crystal & case & method & remark & result \\
\hline
low-density a-InGaZnO4 (ρ = 4.75 g/cm³) & Ga atom (bonded to 4 O; to 5 O without the defect; 3.73 Å from the defect) at interstitial H (charge +1; as a hydroxyl; nearest metals Ga at 2.5 Å, In at 2.8 Å, In at 2.9 Å, In at 3.0 Å and In at 3.0 Å) & r2SCAN & such values missed their lab check; a learned potential made the glass; includes a lasting rearrangement of the glass & quadrupole coupling C_Q of ⁷¹Ga -14.0 MHz; field-gradient asymmetry η 0.46 \\
amorphous In-Ga oxide (In:Ga = 3:1) & Ga atom (bonded to 4 O; 3.84 Å from the defect) at interstitial H (charge -1; as a hydroxyl; nearest metals In at 2.5 Å, In at 2.7 Å, In at 2.7 Å, In at 2.7 Å and In at 2.8 Å) & r2SCAN & such values missed their lab check; a learned potential made the glass; it may ionize in a larger cell; metals trap two of the electrons, and in HSE06 such forms are almost never as stable as charge +1 & quadrupole coupling C_Q of ⁷¹Ga 18.5 MHz; field-gradient asymmetry η 0.71 \\
amorphous In-Ga-O with In:Ga = 2:1 & Ga atom (bonded to 5 O; 3.89 Å from the defect) at an O vacancy (charge +2; the missing O was bonded to 3 In and 1 Ga; nearest metals Ga at 2.1 Å, In at 2.2 Å, In at 2.6 Å, In at 2.6 Å and Ga at 3.3 Å) & LAK on r2SCAN geometries & such values missed their lab check; a learned potential made the glass & quadrupole coupling C_Q of ⁷¹Ga 11.8 MHz \\
amorphous oxide with a metal composition of In:Ga:Zn = 3:1:1 & Ga atom (bonded to 4 O; 3.76 Å from the defect) at an O vacancy (charge +2; the missing O was bonded to 2 In and 2 Zn; nearest metals Zn at 2.2 Å, Zn at 2.7 Å, In at 2.9 Å, Ga at 3.1 Å and Ga at 3.1 Å) & r2SCAN & such values missed their lab check; a learned potential made the glass & quadrupole coupling C_Q of ⁷¹Ga 23.0 MHz; field-gradient asymmetry η 0.73 \\